Simulation summary

- bare Al(111), surface Al atom (bonded to 6 Al, and to 2 O of the adsorbate; 0.4 Å above the adsorbate-free surface's top heavy atom) beside reacted H2O2 (split into H2O (on Al) and O (on Al)), coverage 0.91 per nm²: r2SCAN+rVV10 (remark: other products may be lower) min. Al-Al bond distance 2.78 Å, longest Al-Al bond distance 3.00 Å, distance from Al to the nearest O atom of the adsorbate 1.85 Å, longest Al–O bond length to the adsorbate 2.04 Å